Simulation summary

Formula  Symmetry  Case  Theory  Remark  Result
MgBeCd2Te4  Cm  (010) surface, 6.6 Å film  HSE  -  surface energy γ 0.27 J m⁻²
AsSe$_{2}$  -  nanosheet  HISS  -  calculated largest gap near E$_{F}$ 1.761 eV; calculated energy gap between occupied and unoccupied states 1.761 eV
HfVBi  I4/mmm  -  GGA-PBEsol  -  near-Fermi-level density of states (DOS, window half-width ≈ 0.4 eV) 0.856 states/eV per atom; spin polarisation of the electronic states near the Fermi level -13.14 %; max. atomic spin moment m$_{s}$ 0.507 μ_B
orthorhombic MgCd$_{2}$O$_{3}$  Cmc2$_{1}$  (100) slab, 15.8-Å-thick slab  LDA  -  IP 6.17 eV
trigonal Ti$_{2}$W$_{3}$C$_{2}$N$_{3}$  P3m1  O substituting for C (OC) (next to 6 W), 1 of 8 replaced  GGA-PBEsol  -  near-Fermi-level density of states (DOS, window half-width ≈ 0.4 eV) 0.481 states/eV per atom; M$_{tot}$ per cell 0.000 μ_B; max. atomic spin moment m$_{s}$ 0.000 μ_B
cubic Ni$_{6}$BSn$_{2}$  Fm-3m  -  MACE-MPA-0 (machine-learned potential)  -  longitudinal wave velocity of the polycrystalline aggregate 5.019 km s⁻¹; v$_{t}$ (polycrystal) 2.424 km s⁻¹; Debye temperature Θ$_{D}$ from the average sound velocity 351.6 K
tetragonal Cs$_{2}$MoOBr$_{5}$  I4mm  (100) slab, 11.2-Å-thick slab  r2SCAN+D3(BJ)  -  electron affinity χ 4.61 eV
hexagonal Sc$_{3}$Ru$_{2}$NiSn$_{3}$  P-62m  (10-10) slab, 19.2-Å-thick slab  HSE  -  calculated bandgap 0.00 eV
tetragonal TaWAu  P4/nmm  (100) slab, 4.9-Å-thick slab  r2SCAN+SOC  -  electron work function 4.10 eV
tetragonal HfMoO$_{4}$  I4$_{1}$/amd  (110) slab, 5.3-Å-thick slab  GGA-PBEsol  -  surface energy γ 1.78 J m⁻²
cubic VIr$_{3}$  Pm-3m  Fe substituting for Ir ($\mathrm{Fe_{Ir}}$), 16.7% Fe substitution  PBEsol+DMFT  -  largest paramagnetic-state d-shell local moment at long times 1.017 μ_B; maximum instantaneous local moment of a d shell 2.076 μ_B
monoclinic PtV$_{2}$Se$_{6}$  C2/m  -  r²SCAN  -  near-Fermi-level density of states (DOS, window half-width ≈ 0.4 eV) 0.404 states/eV per atom; spin polarisation of the electronic states near the Fermi level 56.10 %; max. atomic spin moment m$_{s}$ 1.358 μ_B
rhombohedral Li$_{2}$AgBiCl$_{6}$  R3  neutral Cl monovacancy (VCl) (site 1 of 2), supercell of 30 atoms  vdW-DF-cx  doubtful  calculated largest gap near E$_{F}$ 1.173 eV
monoclinic NbWAl$_{6}$  C2/m  neutral C interstitial ($\mathrm{C_{i}}$), supercell of 24 atoms  r²SCAN  -  near-Fermi-level density of states (DOS, window half-width ≈ 0.4 eV) 0.343 states/eV per atom
monoclinic MgAgF$_{4}$  P2$_{1}$/c  neutral O interstitial ($\mathrm{O_{i}}$), supercell of 24 atoms  GGA-PBEsol  -  near-Fermi-level density of states (DOS, window half-width ≈ 0.4 eV) 0.306 states/eV per atom
triclinic GeSi$_{2}$C$_{2}$Sn  P1  neutral Sn antisite on the Ge site (SnGe), supercell of 24 atoms  r²SCAN  -  calculated energy gap between occupied and unoccupied states 0.000 eV